Calculated properties

crystal; space group; case; theory; result
(0 1 0)-oriented Hf2TiCN2 surface; Imm2; 6.8 Å slab; PBE+rVV10L; electronic DOS in a window of about ±0.2 eV centered on the Fermi energy 0.306 states/eV per atom
alpha-LiH2N; I-4; neutral V_{H} defect (site 1 of 2), calculated in a cell of 32 atoms; DFT-LDA; "calculated widest band gap in the vicinity of the Fermi level 2.366 eV; calculated HOMO-LUMO gap 0.220 eV"
TaSTe; F-43m; (001) surface, 5.3 Å film; GGA-PBE; electronic DOS in a window of about ±0.2 eV centered on the Fermi energy 0.497 states/eV per atom
TiSiO4; I-4; neutral Li_{i} defect, calculated in a cell of 24 atoms; GGA-PBE; "net spin magnetisation per cell 1 Bohr magnetons; maximum atom-resolved spin moment 0.471 Bohr magnetons"